Task: estimate the HSE06 on r2SCAN geometries result for an O atom (bonded to 2 In and 1 Zn; to 2 In, 1 Ga and 1 Zn without the defect; 1.54 Å from the defect) at interstitial H (charge -1; as a hydroxyl; nearest metals Ga at 2.4 Å, Ga at 2.4 Å, Zn at 2.5 Å, In at 3.1 Å and In at 3.2 Å) in a-InGaZnO4 model prepared by cooling at 3 K/ps (remark: such values missed their lab check; a learned potential made the glass; metals trap two of the electrons, and in HSE06 such forms are almost never as stable as charge +1; includes a lasting rearrangement of the glass).
Answer: C_Q(¹⁷O) -2.59 MHz